DFT results

crystal & space group & method & density [g/cc] & mean nearest-neighbour distance [Å] & unit-cell edge length a [Å] & unit-cell edge length c [Å] & average of the 7 shortest interatomic distances from the Sc site [Å] & experiment \\
\hline
trigonal ScYO$_3$ & P3m1 & GGA-PBEsol & 4.989 & 2.153 & 3.513 & 5.662 & 2.265 & ScYO3 (perovskite, Pnma): density 4.931 g/cm³ (from unit-cell volume) \\